First-principles data

With hybrid DFT (HSE06), we obtain for K2Na3SiP3 [Pnma] a calculated energy band gap of 1.5 eV.

Calculations on the Y-Fe-Ag compound Y$_3$FeAg [P2$_1$/m, monoclinic] with DFT (r2SCAN) yield a calculated energy band gap of 0.0 eV.